Computed values

Formula  Symmetry  System  Theory  Remark  Surface energy per unit area [J m⁻²]
PtAuCuIn  I-4m2, No. 119  (100)-oriented surface, 9.9 Å film  r2SCAN+SOC  -  1.32
TiTa  P4/nmm, No. 129  (001)-oriented surface, 12.9 Å film  PBEsol  -  1.66
GdRuO4  P2_1/c, No. 14  (001)-oriented surface, 3.6 Å film  r2SCAN  not the ground state; doubtful: it includes the strain energy of another functional's geometry  1.04
CaScZnGa  F-43m, No. 216  (110)-oriented surface, 4.9 Å film  PET-OMat-S (machine-learned potential)  -  0.59
VO2  I4/m  (100) surface, 10.0 Å film  HSE06  doubtful: it includes the strain energy of another functional's geometry  0.32
TaAlSi  P3_212, No. 153  (0001)-oriented surface, 13.5 Å film  PBEsol  -  2.18
TaReSi  P-62m, No. 189  (10-10)-oriented surface, 11.8 Å film  HSE06  doubtful: it includes the strain energy of another functional's geometry  2.66
MgScPd4Sn2  R-3m, No. 166  (11-20)-oriented surface, 9.1 Å film  HSE06  doubtful: it includes the strain energy of another functional's geometry  1.09
IrCoPtAl  P4mm, No. 99  (110)-oriented surface, 3.9 Å film  SCAN+rVV10  doubtful: it includes the strain energy of another functional's geometry  2.45
Co3Pd  I4/mmm, No. 139  (100)-oriented surface, 5.4 Å film  r2SCAN  -  2.19
In5Te2Se2S  R3m  (11-20) surface, 8.3 Å film  HSE06  doubtful: it includes the strain energy of another functional's geometry  0.08
Ti2Ni2AlBi  I-42d, No. 122  (110)-oriented surface, 4.1 Å film  HSE06  doubtful: it includes the strain energy of another functional's geometry  1.71
Mn2ZrGe2  I4/mmm  (100) surface, 5.6 Å film  r2SCAN  -  1.71
Y2ScAu  Imm2, No. 44  (010)-oriented surface, 5.1 Å film  PET-OMAD-S (machine-learned potential)  -  0.83
Ba3Ge4  Immm  (100) surface, 8.5 Å film  r2SCAN  -  0.43
In4GeS3  I4/mmm  (100) surface, 11.2 Å film  PBEsol  -  0.35
Rh6Zn5B  Immm, No. 71  (001)-oriented surface, 6.1 Å film  PBEsol  -  1.84
LaRuSi2  P2_1/m, No. 11  (010)-oriented surface, 10.2 Å film  HISS+SOC  doubtful: it includes the strain energy of another functional's geometry  1.59
CoAg2Cu  R3m, No. 160  (11-20)-oriented surface, 8.1 Å film  PET-OMat-S (machine-learned potential)  -  0.92
Y2ScCu3  P4/mmm, No. 123  (110)-oriented surface, 9.5 Å film  r2SCAN+D3(BJ)-ATM  -  1.37
Y4CoPd  C2/c, No. 15  (110)-oriented surface, 12.7 Å film  PBEsol  -  0.97
ordered Mg0.5Cd0.5S  R3m, No. 160  (11-20)-oriented surface, 6.1 Å film  HSE06  -  0.53
LaBiTe  Pnma  (100) surface, 8.0 Å film  PET-OMAD-S (machine-learned potential)  -  0.81
TiRuIrAl  F-43m, No. 216  (110)-oriented surface, 6.4 Å film  MACE-MPA-0 (machine-learned potential)  -  2.40
In4PAsSb2  P3m1, No. 156  (11-20)-oriented surface, 11.0 Å film  r2SCAN+rVV10  doubtful: it includes the strain energy of another functional's geometry  0.50
CsBi2F7  Cmmm  (100) surface, 10.9 Å film  r2SCAN+SOC  doubtful: it includes the strain energy of another functional's geometry  0.28
Ag2InGaSe2Te2  C2, No. 5  (100)-oriented surface, 15.6 Å film  r2SCAN+D4  doubtful: it includes the strain energy of another functional's geometry  0.65
CaBe2Ge2-type SrPd2Sb2  -  (100)-oriented surface, 13.9 Å film  optB88-vdW  doubtful: it includes the strain energy of another functional's geometry  0.68
super-Cmcm indium monoantimonide  -  (110)-oriented surface, 4.3 Å film  PBEsol  doubtful: the cells may differ in a second way, such as a distortion that only some of them made, so their differences needn't come from the stated change  0.52
TaRu6Ga5  Cmmm, No. 65  (010)-oriented surface, 19.2 Å film  PBEsol  -  2.05
ScZrSe  P4/nmm, No. 129  (110)-oriented surface, 10.7 Å film  PBEsol  -  1.07
KTaO3  R-3  (11-20) surface, 5.4 Å film  HISS  doubtful: it includes the strain energy of another functional's geometry  0.52